2-atom Mn cluster on the TiN(111) surface terminated with a monolayer of NH substituting for the next N layer, most favorable lying-down configuration | r²SCAN+rVV10 (remark: an idealized termination) | shortest Mn-Mn distance within the cluster: 2.84 Å | shortest distance to a surface N atom: 2.11 Å | net Bader charge on the cluster: 1.49 e | net Hirshfeld spin moment on the cluster: 0.0 μB | adhesion energy against the free cluster frozen in this shape (positive if bound): 4.25 eV
4-atom Mn cluster on the bare AlN(10-10) surface, most favorable lying-down configuration | r²SCAN+rVV10 (remark: its magnetic state differs between methods; the flat form isn't level) | shortest Mn-Mn distance within the cluster: 2.59 Å | shortest distance to a surface N atom: 1.99 Å | net Bader charge on the cluster: 1.02 e | net Hirshfeld spin moment on the cluster: 9.8 μB | adhesion energy against the free cluster frozen in this shape (positive if bound): 7.82 eV
Mn_2/m-HfO2(-111) (clean surface), most favorable lying-down configuration | r²SCAN+rVV10 | shortest Mn-Mn distance within the cluster: 2.96 Å | shortest distance to a surface O atom: 2.15 Å | net Bader charge on the cluster: 0.75 e | net Hirshfeld spin moment on the cluster: 0.0 μB | adhesion energy against the free cluster frozen in this shape (positive if bound): 3.26 eV
adsorbed manganese cluster of 6 atoms on graphene, most stable three-dimensional or standing geometry | r²SCAN+rVV10 | shortest Mn-Mn distance within the cluster: 2.59 Å | shortest distance to a surface C atom: 2.31 Å | net Bader charge on the cluster: 1.48 e | net Hirshfeld spin moment on the cluster: 3.0 μB | adhesion energy against the free cluster frozen in this shape (positive if bound): 2.32 eV